compound & symmetry & system & theory & remark & residual resistivity ρ0 [μΩ·cm] & concentration-normalised residual resistivity of the defects [μΩ cm per % of sites] \\
\hline
CuAl2 & I4/mcm & randomly placed Ge atoms on Al sites, 2.9 per 100 lattice sites, or 4% of the Al sites, atoms at rest, averaged over directions & PBEsol + Kubo-Greenwood & may be somewhat high, as the method gives the perfect crystal a resistivity too & 4.6 & 1.6 \\